{"formula": "MgZrRh", "sg": "Pnma", "case": "(001) surface, 12.2 Å film", "xc": "r2SCAN+SOC", "remark": "doubtful: it includes the strain energy of another functional's geometry", "surface energy [J m⁻²]": 1.93}
{"formula": "Nb8Mo", "case": "(110)-cut slab, about 14 Å thick, with Ta for the outermost Nb", "xc": "HSE06", "work function φ [eV]": 4.95}
{"formula": "tetragonal InGaWO6(100) slab", "sg": "P-42_1m", "case": "4.7 Å film", "xc": "HSE06", "electron affinity χ [eV]": 4.84}
{"formula": "hexagonal Fr3OI(10-10) slab", "sg": "P6_3/mmc", "case": "14.1 Å film", "xc": "HSE06", "calculated smallest direct gap [eV]": 2.360}